First-principles data

Formula	Symmetry	System	Functional	Remark	Result
C	No. 227	germanium replacing carbon at the Shockley partial of 90° character, Burgers vector 1/6⟨112⟩, line along ⟨110⟩, glide plane (111), core structure: glide set, with the double-period reconstruction, one defect per 10.1 Å of line	HSE06 on r²SCAN geometries	the same calculation in r2SCAN missed its lab check in Si	segregation energy to the dislocation for charge state 0, sign chosen so that positive means attraction 3.23 eV
Ta	No. 229	substitutional In on the Ta site at the 1/2⟨111⟩ edge dislocation, 1/2⟨111⟩(110) slip system, dislocation line along ⟨112⟩, one defect every 8.0 Å along the dislocation	r²SCAN on PBEsol geometries	this method missed its lab check	dislocation binding energy Eb (Eb > 0 means attraction) 0.13 eV
AlN	P63mc	N vacancy at the perfect basal screw dislocation, Burgers vector 1/3⟨11-20⟩, line along ⟨11-20⟩, core structure: shuffle set, in the middle of a six-membered ring, one defect per 12.4 Å of line	HSE06 on r²SCAN geometries	the same calculation in r2SCAN missed its lab check in Si	defect–dislocation interaction energy, attraction counted as positive, Fermi energy 0.27 eV above the valence band edge 2.77 eV; defect–dislocation interaction energy, attraction counted as positive, Fermi energy 5.28 eV above the valence band edge 3.22 eV
ZnO	No. 186	V_Zn at the a-type TED, Burgers vector 1/3⟨11-20⟩, line along [0001], glide plane (1-100), core structure: 8 ring, one defect per 10.4 Å of line	r2SCAN meta-GGA	this method missed its lab check in Si; the core shifts or is rebuilt, so it depends on the defects' spacing	defect–dislocation interaction energy, attraction counted as positive, Fermi energy 0.18 eV above the valence band edge 2.46 eV; defect–dislocation interaction energy, attraction counted as positive, Fermi energy 1.19 eV above the valence band edge 2.07 eV
InP	No. 216	S substituting for P at the In core of a 30° Shockley partial, Burgers vector 1/6⟨112⟩, line along ⟨110⟩, glide plane (111), core structure: glide set, with its core atoms paired along the line, one defect per 16.7 Å of line	dielectric-dependent r²SCAN hybrid on r²SCAN geometries	the same calculation in r2SCAN missed its lab check in Si; includes the potential of a charged line, which depends on the cell	segregation energy to the dislocation for charge state +1, sign chosen so that positive means attraction 0.38 eV
BAs	No. 216	In substituting for B at the As core of a 90° Shockley partial, Burgers vector 1/6⟨112⟩, line along ⟨110⟩, glide plane (111), core structure: glide set, with the double-period reconstruction, one defect per 13.5 Å of line	HSE06 on r²SCAN geometries	the same calculation in r2SCAN missed its lab check in Si; the core shifts or is rebuilt, so it depends on the defects' spacing; includes the potential of a charged line, which depends on the cell	defect–dislocation interaction energy, attraction counted as positive, Fermi energy 0.13 eV above the valence band edge 1.93 eV; defect–dislocation interaction energy, attraction counted as positive, Fermi energy 0.89 eV above the valence band edge 2.09 eV
Ge	Fd-3m	interstitial Na at the Lomer edge dislocation, Burgers vector 1/2⟨110⟩, line along ⟨110⟩, glide plane (001), core structure: 5/7 ring, one defect per 16.1 Å of line	HSE06 on r²SCAN geometries	the same calculation in r2SCAN missed its lab check in Si; an electronic state is unsure; the crystal between the cell's cores is strongly sheared	segregation energy to the dislocation for charge state +1, sign chosen so that positive means attraction 1.30 eV
SiC	No. 216	P substituting for C at the Si core of a 90° Shockley partial, Burgers vector 1/6⟨112⟩, line along ⟨110⟩, glide plane (111), core structure: glide set, with the double-period reconstruction, one defect per 12.3 Å of line	dielectric-dependent r²SCAN hybrid on r²SCAN geometries	the same calculation in r2SCAN missed its lab check in Si	segregation energy to the dislocation for charge state +1, sign chosen so that positive means attraction 1.64 eV
GaAs	F-43m	interstitial O at the As core of the 30° Shockley partial, Burgers vector 1/6⟨112⟩, line along ⟨110⟩, glide plane (111), core structure: glide set, with its core atoms paired along the line, one defect per 16.0 Å of line	r2SCAN meta-GGA	this method missed its lab check in Si	defect–dislocation interaction energy, attraction counted as positive, Fermi energy 0.1 eV above the valence band edge 0.81 eV; defect–dislocation interaction energy, attraction counted as positive, Fermi energy 0.65 eV above the valence band edge 1.10 eV
Si	No. 227	cobalt replacing silicon at the Shockley partial of 30° character, Burgers vector 1/6⟨112⟩, line along ⟨110⟩, glide plane (111), core structure: glide set, with its core atoms paired along the line, one defect per 15.4 Å of line	dielectric-dependent r²SCAN hybrid on r²SCAN geometries	the same calculation in r2SCAN missed its lab check; for the charge and state that HSE06 prefers	segregation energy to the dislocation for charge state -1, sign chosen so that positive means attraction 0.81 eV
GaN	No. 186	Na substituting for Ga at an a-type threading edge dislocation (TED), Burgers vector 1/3⟨11-20⟩, line along [0001], glide plane (1-100), core structure: 5/7 ring, one defect per 10.4 Å of line	HSE06 on r²SCAN geometries	the same calculation in r2SCAN missed its lab check in Si	Eb to the dislocation, attraction positive, EF − E_VBM = 51% of Eg, q = +1 at the core and -2 in the bulk 2.60 eV; segregation energy to the dislocation for charge state +1, sign chosen so that positive means attraction 4.97 eV; segregation energy to the dislocation for charge state 0, sign chosen so that positive means attraction 3.74 eV; segregation energy to the dislocation for charge state -2, sign chosen so that positive means attraction 1.82 eV
GaP	F-43m	Ni on Ga's site at the P core of the Lomer edge dislocation, Burgers vector 1/2⟨110⟩, line along ⟨110⟩, glide plane (001), core structure: 5/7 ring, one defect per 15.4 Å of line	dielectric-dependent r²SCAN hybrid on r²SCAN geometries	the same calculation in r2SCAN missed its lab check in Si; may be much too strong, as the cell's other dislocations add to the shear; includes the potential of a charged line, which depends on the cell; the crystal between the cell's cores is strongly sheared	segregation energy to the dislocation for charge state -1, sign chosen so that positive means attraction 0.87 eV